trigonal Nb2CN [P3m1], (0001) plane strained biaxially by +3%, remaining dimensions unchanged / DFT (PBE) / calculated energy gap 0.00 eV
cubic K2PbClF6 [Fm-3m], external pressure of 1 GPa / PET-OMAD-S (machine-learned potential) / volume per atom 20.1 Å^3/atom
tetragonal CaPbZr2O6 [P4/mmm] / DFT (PBEsol) / volume per atom 14.0 Å^3/atom
TiReS4, two-dimensional crystal / DFT-LDA / calculated energy gap 0.00 eV